{"formula": "Ca₃Pd₇Sb₄", "sg": "#12", "xc": "r2SCAN meta-GGA", "formation energy [eV/atom]": -0.79}
{"formula": "Cs₄PtS", "sg": "#123", "xc": "r2SCAN meta-GGA", "formation energy [eV/atom]": -0.67}
{"formula": "NaTlSr₂Br₆", "sg": "#146", "xc": "r2SCAN+rVV10 shifted to the HSE06 gap", "zero-frequency electronic refractive index": 1.78, "electronic contribution to the dielectric constant": 3.17, "589 nm refractive index": 1.82, "long-wavelength birefringence": 0.021, "Δn at 589 nm": 0.023, "Abbe number V_d": 27}
{"formula": "Ba₂Pt₃Zn₅", "sg": "#72", "xc": "r2SCAN meta-GGA", "DOS at the Fermi level (SOC included) [per eV per atom]": 0.38}
{"formula": "Sr₈Rh₃NbO₁₆", "sg": "#121", "xc": "r2SCAN meta-GGA", "volume [Å³ per atom]": 13.9}
{"formula": "Li₂CeSnCl₈", "sg": "#2", "xc": "r2SCAN+rVV10", "minimum lithium–chlorine bond distance d_min [Å]": 2.33, "minimum cerium–chlorine bond distance d_min [Å]": 2.60, "minimum tin–chlorine bond distance d_min [Å]": 2.74}
{"formula": "LiCaOCl", "sg": "#186", "xc": "r2SCAN shifted to the HSE06 gap", "zero-frequency electronic refractive index": 1.70, "electronic contribution to the dielectric constant": 2.90, "589 nm refractive index": 1.73, "long-wavelength birefringence": 0.052, "Δn at 589 nm": 0.055, "Abbe number V_d": 44}
{"formula": "GdNi2O4", "sg": "Fd-3m", "xc": "r2SCAN+U", "interband ε_2 at 3 eV": 0.40, "interband ε_2 at 5 eV": 3.5}